| crystal | system | method | remark | result |
|---|---|---|---|---|
| Si₃₀C₁₀O₅₅H₃₀ supercell representing OSG (SiCOH) with 1 terminal methyl per 3 Si | reaction Si-O + H2S → Si-SH + H-O of one molecule with one Si-O bond, at one 1.62 Å bond picked as typical, with the attacked Si bonded to 4 O, and the leaving O to 2 Si at an angle of 136° to the bond | r2SCAN+rVV10 | this method missed its lab check on reaction energies; the glass is a bond-switching model | product-state energy with the free molecule plus empty glass as the zero of energy (negative = more stable) 1.24 eV |
| AlH₂Br–H bond-breaking step AlH₃Br* → AlH₂Br* + H* on Al-terminated D023-ZrAl₃(110) | - | r2SCAN+rVV10//rev-vdW-DF2 | this method puts whole depositions too far uphill | reaction energy at infinite separation of the adsorbed species -0.30 eV |
| the reaction NH3* → NH2* + H* on Ir(111) precovered with 7.8 CO per nm² | 1.03 nm² cell | optB88-vdW//rev-vdW-DF2 | not checked against measurements; the layer rearranges into a higher form than its reference, and a lower one may exist | reaction energy at infinite separation of the adsorbed species 0.43 eV |
| AlH(CH₃)₂F* + RuF₄* -> Al(CH₃)₂F* + RuHF₄* on Al/Ru-terminated RuAl (110) | - | r2SCAN+rVV10//rev-vdW-DF2 | this method puts whole depositions too far uphill; the energy of spin polarization is rev-vdW-DF2's; the slab's lower magnetic state isn't used | reaction energy at infinite separation of the adsorbed species 0.08 eV |
| elementary step HfCl₄(ads) + SiH₃(ads) → HfCl₃(ads) + SiH₃Cl(ads) on Si-terminated HfSi(210) (b < c < a axis setting) | - | RPBE//rev-vdW-DF2 | this method puts whole depositions too far uphill | reaction energy at infinite separation of the adsorbed species 0.30 eV |
| the reaction SiN(CH3)2* + H* → HN(CH3)2* + Si* on Co/Si-terminated CoSi2(110) | - | RPBE//rev-vdW-DF2 | not checked against measurements | reaction energy at infinite separation of the adsorbed species 0.38 eV |
| the reaction N2O* → NO* + N* on Ru(0001) precovered with 2.9 CH2CHCH2 per nm² | 1.02 nm² cell | optB88-vdW//rev-vdW-DF2 | not checked against measurements | reaction energy at infinite separation of the adsorbed species -1.97 eV |
| the reaction AlClF2* → AlF2* + Cl* on Al-terminated NiAl(100) | - | rev-vdW-DF2 | this method puts whole depositions too far uphill | reaction energy at infinite separation of the adsorbed species 0.01 eV |
| adsorbed AlH(CH₃) → adsorbed Al(CH₃) + adsorbed H on η2-CuAl(001) with Al/Cu termination, lattice axes labelled so that b < c < a | - | rev-vdW-DF2 | this method puts whole depositions too far uphill | reaction energy at infinite separation of the adsorbed species 0.35 eV |
| hydroxylated α-cristobalite SiO₂(101) with 4.9 single silanols per nm² | reaction O-Zr(NMe2)3* + O → O-Zr(NMe2)2(NMeCH2)* + OH (hydrogen abstraction by a radical; following O-H* + Zr(NMe2)4 → O-Zr(NMe2)3* + HNMe2; the grafted Zr is bonded to one O and one OH of the surface), 1.63 nm² cell | ωB97M-V//r2SCAN+rVV10 | not checked against measurements; other bonds change too; the starting surface has a lower form | E_rxn (separated products vs. separated reactants) -1.20 eV |
| hydrogenated amorphous carbon (a-C:H) with 36% H (modelled as C96H54) | reaction C=C + HCl → C(Cl)-CH of one molecule with one C=C bond, lowest found in a search over such bonds | r2SCAN+rVV10 | this method missed its lab check on reaction energies; the glass is a bond-switching model | product-state energy with the free molecule plus empty glass as the zero of energy (negative = more stable) -1.66 eV |
| the reaction Si3H8* → SiH3SiH2SiH2* + H* on Si-terminated Mo3Si(110) precovered with 5.9 I per nm² | 1.35 nm² cell | optB88-vdW//rev-vdW-DF2 | not checked against measurements; it may split as it lands | reaction energy at infinite separation of the adsorbed species 0.56 eV |